formula; space group; system; method; result
trigonal Sc3Cu4Sn2; P31m, No. 157; -; DFT-PBEsol; electronic density of states near the Fermi level (within about 0.4 eV) 0.586 states/eV per atom
CdNiF4; -; thin (010)-oriented layer, thickness ≈ 10 Å, indexed as {110} in the underlying tetragonal cell, Cl substituted for the outermost F; DFT-PBEsol; net magnetic moment μ 0.33 μ_B/atom